Calculated properties

[r2SCAN+rVV10] Os(0001)/rock salt-structured TaC(110): work of separation = 5.29 J/m², spacing = 2.09 Å
[HSE06+SOC] junction between InGaAs (62.5% In) and InGaP (75% In), coherently strained to (001)-oriented InP: electron barrier from the first layer into the second = 0.419 eV, hole barrier from the first layer into the second = 0.383 eV, computed first layer's gap = 0.536 eV, computed second layer's gap = 1.34 eV
[r2SCAN+rVV10 with HSE06 band edges] Pnma GdAlO3(110) grown on R-3c LaAlO3(10-11), lattice match 4 (remark: 4f levels left out): valence offset (film less substrate) = -0.106 eV, conduction offset (film less substrate) = 1.49 eV
[r2SCAN+rVV10] Fm-3m Mg2Ge(110) with a P-43m Cu3VS4(110) overlayer: work of separation = 1.06 J/m², shortest distance across = 2.33 Å, interface dipole = -0.324 eV
[r2SCAN+rVV10] R-3c InF3(0001) with a Pm-3m NiAl(111) overlayer: shortest distance across = 1.79 Å, interface dipole = -0.735 eV
[r2SCAN+rVV10] Pm-3m KZnF3(100) on Pm-3m SrTiO3(100): work of separation = 1.94 J/m², shortest distance across = 1.97 Å, interface dipole = 1.61 eV
[r2SCAN+rVV10] Fm-3m Na2Te(111) with a P-3m1 HfTe2(0001) overlayer (remark: this method failed a lab check: work of separation): work of separation = 0.262 J/m²
[r2SCAN] LaPt/amorphous ZrO2 interface (remark: a learned potential made the glass; this method failed a lab check: effective work function on HfO₂): effective work function = 3.49 eV
[r2SCAN] orthorhombic TiTa2InB4 [Pmmm, No. 47]: bulk modulus = 187 GPa
[r2SCAN+rVV10 with HSE06 band edges] F-43m ZnS(111)A grown on Pnma ThS2(001): valence offset (film less substrate) = -0.376 eV, conduction offset (film less substrate) = 1.38 eV
[r2SCAN+rVV10] two-layer PbAs2Te4 slab (remark: this method failed a lab check: work of separation): work of separation = 0.340 J/m²
[r2SCAN+rVV10] Fm-3m CdF2(111) on I41/amd TbPO4(110): work of separation = 1.28 J/m², shortest distance across = 2.14 Å, interface dipole = -0.905 eV
[r2SCAN+rVV10] P6_3mc AlN(11-20) with a P6_3/mmc Nb2GaC(0001) overlayer, lattice match 3 (remark: this method failed a lab check: work of separation): work of separation = 2.86 J/m²
[r2SCAN] Co3CuSi8 [P4/mmm]: net moment = 0.0 μB per atom
[r2SCAN+rVV10] Fm-3m K2Te(111) with a C2/c Pd5B2(100) overlayer (remark: this method failed a lab check: work of separation): work of separation = 0.954 J/m²
[HSE06+SOC] GaSb/GaAs0.4375Sb0.5625 on GaAs0.4375Sb0.5625(001): electron barrier from the first layer into the second = -0.384 eV, hole barrier from the first layer into the second = 0.393 eV, computed first layer's gap = 0.666 eV, computed second layer's gap = 0.675 eV
[r2SCAN+rVV10] Pm-3m KMgF3(110) on Fm-3m CeO2(110): work of separation = 0.915 J/m², shortest distance across = 2.39 Å, interface dipole = 1.98 eV
[r2SCAN+rVV10] I4/mmm In(110) on F-43m BeS(110): shortest distance across = 2.71 Å, interface dipole = -0.616 eV
[r2SCAN+rVV10] Fm-3m Ni(111) on Fm-3m Cu(111): work of separation = 4.22 J/m², shortest distance across = 2.48 Å, contact potential = -0.0897 eV
[r2SCAN+rVV10 with HSE06 band edges] P-3m1 CaI2(0001) grown on P6_3/mmc GaSe(0001): valence offset (film less substrate) = -1.42 eV, conduction offset (film less substrate) = 1.07 eV
[r2SCAN+rVV10] Na(110)/Ti-terminated 312 MAX-structured Ti3AlC2(0001): work of separation = 1.40 J/m², work of adhesion (at most twice the metal's surface energy) = 0.526 J/m², contact angle = 0 degrees, spacing = 2.95 Å
[r2SCAN+rVV10] P6_3mc AlN(10-10) with a P6_3/mmc Ti2GaN(10-10) overlayer: shortest distance across = 1.98 Å, interface dipole = 0.206 eV
[r2SCAN+rVV10 with HSE06 band edges] Pnnm Pd2B(010)/Fm-3m MgO(100) (remark: this method failed a lab check: a barrier's change between two metals on one substrate): electron barrier = 3.67 eV, hole barrier = 3.03 eV
[HSE06] orthorhombic Zn2MnO3 [Pmc2_1, No. 26]: computed band gap = 2.1 eV
[r2SCAN+rVV10] monolayer SnSe2 in contact with VS2: unrelaxed work of separation = 0.269 J/m², spacing = 3.29 Å, work function of the contact = 5.67 eV, change of vacuum level on adding the sheet = -0.165 eV
[r2SCAN+rVV10] P2_1/c ZrO2(111) with a Pbcn W2C(111) overlayer (remark: this method failed a lab check: work of separation): work of separation = 2.59 J/m²
[r2SCAN+rVV10 with HSE06 band edges] Fm-3m NaI(100) on P212121 BaSiO3(001): valence offset (film less substrate) = 1.72 eV, conduction offset (film less substrate) = -0.272 eV
[r2SCAN+rVV10] Cmce LaOS(111) with an I4/mmm In(001) overlayer (remark: this method failed a lab check: work of separation): work of separation = 0.667 J/m²
[r2SCAN+rVV10] Fm-3m CaO(100) with a Pnma PdSi(111) overlayer, lattice match 2 (remark: this method failed a lab check: work of separation): work of separation = 1.09 J/m²
[r2SCAN+rVV10] F-43m ZnS(111)A with a Fm-3m NiSi2(111) overlayer, lattice match 2 (remark: this method failed a lab check: work of separation): work of separation = 1.13 J/m²
[r2SCAN] Ir2HfIn [I4/mmm]: volume = 17 Å³ per atom
[r2SCAN+rVV10] Fm-3m Al(100) on I41/a CaWO4(001), fit 2: shortest distance across = 1.84 Å, interface dipole = 0.952 eV